Formula & Symmetry & Theory & Remark & E$_f$ [eV atom⁻¹] \\
\hline
Y4V16B3C & P-6m2 & GGA-PBE & - & 0.0 \\
InTlZnO$_4$ & #160 & r²SCAN & - & -1.3 \\
Al$_3$Sc$_3$YN$_7$ & #107 & GGA-PBE & - & -1.5 \\
PbSnSr$_6$O$_2$ & #225 & r²SCAN & doubtful: it includes the strain energy of another functional's geometry & -1.7 \\
PtCrSe$_4$ & #10 & LDA & doubtful: it includes the strain energy of another functional's geometry & -0.3 \\
Zr$_2$CaSrO$_6$ & #25 & GGA-PBEsol & - & -3.5 \\
Nb2CN & Imma & r²SCAN & - & -1.0 \\
Mo$_2$Zr$_2$Si$_3$Ge & #6 & GGA-PBE & - & -0.3 \\
SnCdMg$_2$O$_4$ & #25 & MACE-MPA-0 (machine-learned potential) & doubtful: it includes the strain energy of another functional's geometry & -1.7 \\
Li2ClI & R-3m & PET-OMat-S (machine-learned potential) & - & -1.6 \\
ZnBeSeTe & #160 & LDA & doubtful: it includes the strain energy of another functional's geometry & -0.4 \\
MnSe$_2$ & #205 & LDA & doubtful: it includes the strain energy of another functional's geometry & -0.4 \\
PdSb$_2$S$_6$ & #12 & rev-vdW-DF2 & - & -0.2 \\
ZnSnSe$_2$ & #123 & GGA-PBEsol & doubtful: it includes the strain energy of another functional's geometry & 0.0 \\
Ta$_2$Se$_5$ & #12 & LAK & doubtful: it includes the strain energy of another functional's geometry & -0.5 \\
AlTa$_3$C$_2$ & #194 & LDA & doubtful: it includes the strain energy of another functional's geometry & -0.6 \\